At the r²SCAN+U level, RaUO4 (Pbcm) shows a bulk modulus B0 of 98 GPa.

At the r²SCAN level, ordered Hf0.75Zr0.25O2 (P1, No. 1) shows a bulk modulus B0 of 201 GPa.

At the r²SCAN level, BaMgPt2O6 (P6_3/mcm, No. 193) shows a bulk modulus B0 of 98 GPa.

At the r²SCAN level, Li3Zn2Sn4 (P63/mmc) shows a bulk modulus B0 of 41 GPa.